{"formula": "α-cristobalite SiO2(101) with single silanols (one OH per surface Si) at 4.9 per nm²", "case": "reaction O-H* + Ta(NMe2)5 → O-Ta(NMe2)4* + HNMe2 (first ligand exchange), 1.63 nm² surface cell", "xc": "RPBE//r2SCAN+rVV10", "remark": "not checked against measurements", "E_ads before reaction (negative = bound) [eV]": 0.43, "overall reaction energy, from separated reactants to separated products [eV]": 0.01, "reaction energy at the most stable site found, from separated reactants to separated products [eV]": -0.58, "ΔE_rxn from the separated reactants to the adsorbed products, prior to desorption [eV]": 0.53, "product desorption energy [eV]": -0.52}
{"formula": "clean Si(001)-2x1", "case": "reaction SiHCl3(g) → SiCl3* + H* (dissociative adsorption) at the two atoms of one dimer (bare Si and bare Si), 2.36 nm² surface cell", "xc": "rev-vdW-DF2//r2SCAN+rVV10", "remark": "not checked against measurements", "E_ads before reaction (negative = bound) [eV]": -0.40, "reaction energy relative to the separated reactants [eV]": -2.30}